a free-standing (-111) film of 5 cation layers cut from monoclinic (P21/c) ZrO2 (with 1 × (O replaced by 2 F) on each face per 44 Å² cell) was studied in r2SCAN+rVV10 (remark: not checked against measurements), where its average bond length of 4-fold coordinated surface O equals 2.19 Å and its mean QTAIM charge of surface O with 4 nearest-neighbour cations equals -1.35 e.
a free-standing (110) slab of tetragonal (P42/nmc) Hf0.5Zr0.5O2 with 2 cation layers (indices in the a, b, c = 3.6, 3.6, 5.2 Å setting, Hf/Zr alternating plane by plane, after adsorption of 2 H2O per side per 26 Å² cell) was studied in r2SCAN+rVV10 (remark: not checked against measurements), where its average bond length of 4-fold coordinated surface O equals 2.23 Å, its mean QTAIM charge of surface O with 4 nearest-neighbour cations equals -1.32 e, its mean cation–OH bond distance for 2-fold coordinated OH at the surface equals 2.21 Å and its Bader group charge averaged over surface OH species with 2-fold cation coordination equals -0.69 e.
Within r2SCAN+rVV10, an isolated slab with 5 metal-atom layers built from bulk non-polar Pbcn HfO2 in the (111) orientation (orientation given for a 4.9 × 5.7 × 5.2 Å bulk cell, each surface with 2 NH in place of 2 O per 48 Å²) (remark: not checked against measurements; it may have no barrier to the lower form; sensitive to the arrangement of H; only metastable) is found to have an average bond length of 4-fold coordinated O at the surface with the lower vacuum level of 2.21 Å and an avg. O Bader charge (bound to 4 cations, lower-E_vac face) of -1.34 e.